* ordered PtI$_{0.75}$Br$_{2.25}$ (P1, no. 1): PET-OMat-S+D3(BJ) (machine-learned potential) bulk modulus 24 GPa
* RuCo$_2$Al, (110)-oriented slab, about 8 Å thick, with Ga for the outermost Al: r2SCAN density of states within about 0.2 eV of the Fermi level 0.565 states/eV per atom, spin polarisation near the Fermi level -23.76 %, largest spin moment on one atom 1.682 μB
* TaAu$_2$Cu(110) slab (P4mm, no. 99), 4.1 Å film: HSE06 density of states within about 0.2 eV of the Fermi level 0.606 states/eV per atom
* SnGeSTe (Pm, no. 6): rev-vdW-DF2 volume 26.4 Å³/atom
* Mg$_2$CoAl$_3$ (P6$_3$/mmc, no. 194): WC density of states within about 0.4 eV of the Fermi level 0.507 states/eV per atom
* Cu2ZnGeTe4 (I-4), Hf substituting for Cu (site 2 of 2), 1 in 8: MACE-MPA-0 (machine-learned potential) substitution energy 0.05 eV
* Ba2CaAu3Sn4 (P-4m2): WC density of states within about 0.4 eV of the Fermi level 0.513 states/eV per atom
* rock-salt TaC (Fm-3m), Ti substituting for Ta, 1 in 27: TM density of states within about 0.4 eV of the Fermi level 0.297 states/eV per atom
* SrAuSi (P$\bar{6}$m2, no. 187), Li at the Au position (LiAu), 1 in 8: MS-B86bl density of states within about 0.4 eV of the Fermi level 0.520 states/eV per atom
* La2FeAlO6 (I4/m), neutral Fe vacancy, 40-atom cell: WC (remark: not the ground state) net spin moment of the cell 6 μB, largest spin moment on one atom 1.720 μB
* ZrRu$_2$Si$_2$(100) slab (I4/mmm, no. 139), 6.1 Å film: HSE06 (remark: doubtful: it includes the strain energy of another functional's geometry) surface energy 2.68 J/m2
* Mn$_2$GeI$_6$ (P$\bar{3}$1m, no. 162), neutral antisite Mn on the I sublattice (MnI), 27-atom cell, from the pure elements: r2SCAN (remark: not the ground state; doubtful: it includes the strain energy of another functional's geometry) formation energy 2.76 eV
* La$_4$GeAsS$_2$ (P2/m, no. 10), neutral antisite Ge on the As sublattice (GeAs), 32-atom cell: r2SCAN mean outward shift of the defect site's first shell of neighbours -0.010 Å, largest shift of a host atom 0.017 Å
* VSn$_2$NbS$_8$ (P2/m, no. 10): MS-B86bl density of states within about 0.4 eV of the Fermi level 0.199 states/eV per atom, spin polarisation near the Fermi level 62.33 %, largest spin moment on one atom 1.638 μB
* Sc$_5$As$_4$Se(010) slab (Immm, no. 71), 5.4 Å film: BEEF-vdW (remark: doubtful: it includes the strain energy of another functional's geometry) surface energy 0.65 J/m2
* RhPtAl2 (Cmmm): PBEsol density of states within about 0.4 eV of the Fermi level 0.318 states/eV per atom
* CaBi, (10$\bar{1}$0)-oriented slab, about 13 Å thick, with Mg for the outermost Ca: PBEsol work function 4.35 eV
* MgYPd$_5$As$_2$ (P4/mmm, no. 123): r2SCAN density 8.655 g/cm³, mean distance to the nearest neighbour 2.608 Å, lattice constant a 4.193 Å, lattice constant c 8.676 Å, mean distance from As to its 5 nearest neighbours 2.443 Å
* InAlTe$_3$ (R3m, no. 160), 2D sheet, 1 layer: r²SCAN+D3(BJ) mean distance to the nearest neighbour 2.823 Å, height between the outermost atoms 6.803 Å, lattice constant a 4.093 Å
* MgZnSn$_3$O$_8$ (Cm, no. 8), neutral antisite Zn on the Sn sublattice (ZnSn) (site 2 of 2), 26-atom cell: LDA net spin moment of the cell 2 μB, largest spin moment on one atom 0.376 μB
* NiTi (Pnma, no. 62), Nb at the Ti position (NbTi), 1 in 16: r²SCAN+SOC (remark: doubtful: it includes the strain energy of another functional's geometry) substitution energy 0.62 eV
* BaOs$_4$Sb$_{12}$ skutterudite, neutral Os vacancy (VOs), 34-atom cell, from the pure elements: vdW-DF (remark: doubtful: it includes the strain energy of another functional's geometry) formation energy 0.36 eV
* RuAgSn4 (Fmmm), neutral Ag-on-Ru antisite, 24-atom cell, from the pure elements: PBEsol formation energy 1.07 eV
* IrSiTe(001) slab (P2$_1$/c, no. 14), 5.8 Å film: WC (remark: doubtful: it includes the strain energy of another functional's geometry) surface energy 1.19 J/m2
* Ti3V, (110) film, about 11 Å thick, with Hf for the outermost Ti: HSE06 computed band gap 0.00 eV
* Ti2WMoC4 (R3m), (11-20) surface, 4.6 Å film: r2SCAN computed band gap 0.00 eV
* VPd$_9$Sn$_2$ (P4/mmm, no. 123), Si at the Sn position (Si$_{\mathrm{Sn}}$), 1 in 4: r2SCAN (remark: doubtful) net spin moment of the cell 2.571 μB
* Zr$_2$Sn$_3$S$_3$Se$_7$ (P1, no. 1), neutral Sn vacancy (VSn) (site 1 of 3), 30-atom cell, from the pure elements: HSE06+D3(BJ) (remark: doubtful: it includes the strain energy of another functional's geometry) formation energy 5.31 eV
* Cd$_2$HgSe$_3$ (Cm, no. 8), neutral Cu interstitial defect (Cu$_{\mathrm{i}}$), 30-atom cell, from the pure elements: LDA (remark: doubtful: it includes the strain energy of another functional's geometry) formation energy 1.23 eV
* Zr$_4$GeC$_2$As (P$\bar{6}$m2, no. 187): PBEsol density of states within about 0.2 eV of the Fermi level 0.366 states/eV per atom, shear modulus (Hill average) 97.96 GPa, Young's modulus (Hill average) 244.6 GPa, elastic constant C11 267.0 GPa, elastic constant C12 90.14 GPa, elastic constant C13 117.1 GPa
* Y$_2$Rh$_3$Cu (R$\bar{3}$m, no. 166): HSE06 density of states within about 0.4 eV of the Fermi level 0.551 states/eV per atom, shear modulus (Hill average) 44.09 GPa, Young's modulus (Hill average) 120.0 GPa, elastic constant C11 215.8 GPa, elastic constant C12 109.3 GPa, elastic constant C13 101.8 GPa
* Zn$_2$HfO$_4$(010) slab (Pbam, no. 55), 4.8 Å film: r²SCAN+rVV10 electron affinity 2.72 eV